Mg₂ZrIn₃ in Cmmm; r2SCAN meta-GGA (remark: metallic, and in good metals electrons carry most of the heat); bulk modulus divided by modulus of rigidity: 1.58; longitudinal wave speed c_L: 4.54 km s⁻¹; transverse elastic wave velocity v_t: 2.66 km s⁻¹; Debye-averaged speed of sound: 2.95 km s⁻¹; Debye temperature: 315 K; minimum lattice thermal conductivity: 0.70 W/mK
SrIn in Pmma; r2SCAN meta-GGA; mean net atomic charge of Sr from Bader analysis: 1.27 e; mean net atomic charge of In from Bader analysis: -1.27 e
BaSrZrNbO₆ in F4̄3m; r2SCAN meta-GGA; elastic stiffness C11: 345 GPa; elastic stiffness C12: 90.4 GPa; elastic stiffness C44: 74.2 GPa
ScZrRuRh in F4̄3m; r2SCAN meta-GGA; heat of formation: -0.9 eV per atom
Tl2PbHgI6 in P1; r²SCAN+rVV10; theoretical lowest direct bandgap: 1.90 eV; theoretical fundamental gap including spin–orbit effects: 1.53 eV
Sc₅HfN₅ in C2/m; r2SCAN meta-GGA; σ_abs/V for a small spherical nanoparticle in water at λ = 400–700 nm: 24 μm²/μm³; σ_abs/V for a small spherical nanoparticle in water at λ = 700–1350 nm: 13 μm²/μm³
Y₂CuAu₄Al₃ in P4̄m2; r2SCAN meta-GGA; reflection dip wavelength λ_dip: 440 nm; reflectance at the dip: 35 %
PdPtZn₄ in C2/m; r2SCAN meta-GGA; σ_abs/V for a small spherical nanoparticle in water at λ = 400–700 nm: 23 μm²/μm³; σ_abs/V for a small spherical nanoparticle in water at λ = 700–1350 nm: 4.3 μm²/μm³
C16H16ClNO2S2 in Pc; r²SCAN+rVV10; VB1–VB2 splitting: 0.00 eV
ScAlIrO₆ in P3̄1c; r2SCAN meta-GGA; energy separation to the next valence band of the same spin: 0.00 eV
UVB₄ in Pbam; r2SCAN meta-GGA; bulk modulus K: 225 GPa
Mg₂TiRh₃ in P4/mmm; r2SCAN meta-GGA; distance between the nearest titanium and rhodium atoms: 2.62 Å; distance between the nearest magnesium and rhodium atoms: 2.65 Å
Pd2Cu3 in C2/m; r2SCAN meta-GGA; reflectivity at 450 nm: 54 %; reflectivity at 550 nm: 60 %; reflectivity at 633 nm: 64 %; reflectivity at 650 nm: 65 %
KNaPrTaO₅ in P4/nmm; r2SCAN meta-GGA; modulus of the sodium nuclear quadrupole coupling e²Qq/h: 1.62 MHz; highest Na NQR frequency: 0.810 MHz; EFG V_zz (Ta): 24.1 ×10²¹ V/m²; asymmetry parameter of the electric field gradient at Ta: 0.00; modulus of the tantalum nuclear quadrupole coupling e²Qq/h: 1846 MHz; highest Ta NQR frequency: 396 MHz
LiBa₂CuH₆ in Fm3̄m; r2SCAN meta-GGA; mean atomic volume: 12 Å³/atom
La₂Pt₄InGa₃ in P4̄m2; r2SCAN meta-GGA; heat of formation: -1.0 eV per atom